DFT results

At the r2SCAN+rVV10 level, BaNbO2N (Pmc21) shows a static dielectric constant κ of 36.
At the PET-MAD, harmonic, on a structure that the potential relaxed and DFT didn't level, Pt2CdZn (P4/mmm) shows a minimum optical mode frequency at Γ from a machine-learning force field (MLFF, imaginary modes negative) of 75 cm^-1, a ML-potential frequency of the top Gamma-point phonon excluding the LO shift of 215 cm^-1, a lowest cell-doubling zone-boundary phonon frequency (MLIP, imaginary modes shown as negative) of 42 cm^-1, an imaginary soft-mode frequency from an ML potential (most negative value, 0 if none) of 0 cm^-1, a maximum phonon frequency (machine-learning potential) of 219 cm^-1 and a mean phonon frequency ⟨ω⟩ (MLIP) of 125 cm^-1.
At the r2SCAN level, Tl2Zr(BO3)2 (R-3m) shows a DOS effective mass of electrons mde of 4.07 mₑ, a smallest principal value of the conduction-band effective mass tensor of 0.67 mₑ, an electron effective mass in the heaviest direction of 1.62 mₑ, an energy separation to the next conduction band at the CBM of 0.79 eV, a hole density-of-states effective mass of 4.16 mₑ and a hole effective mass in the lightest direction of 1.57 mₑ.
According to r2SCAN+rVV10, LiLaSbAs (P4/nmm) has a crystallographic density Dx of 5.98 g/cc, an energy relative to competing phases of -3 meV atom⁻¹, a cohesive energy of the solid of 4.10 eV/atom and a DOS at the Fermi level of 0.06 per eV per atom.